| formula | space group | case | functional | n(589 nm) with excitonic effects | lab value |
|---|---|---|---|---|---|
| t-HfO2 | - | +1.8% shear strain between [001] and [110] | HSE06+BSE | 2.248 | unstrained HfO2 (phase not stated): refractive index 1.95 (infrared) |
| Mg6GeO8 | Fm-3m | -1.5% biaxial strain in the (001) plane | HSE06+BSE | 1.815 | - |
| MgTlF3 | Pm-3m | at 8 GPa | HSE06+BSE | 2.040 | - |
| AgAlSiSe4 | I-4 | -2% uniaxial strain along [001] | HSE06+BSE | 2.833 | - |